Simulation summary

Q: What does MS-B86bl give for a neutral Nb-site vacancy in NbRh2Ru4Ta (Pmm2, no. 25) (32-site supercell, all Δμ = 0 relative to the elemental phases) (remark: doubtful: it includes the strain energy of another functional's geometry)?
A: The formation energy is 5.03 eV.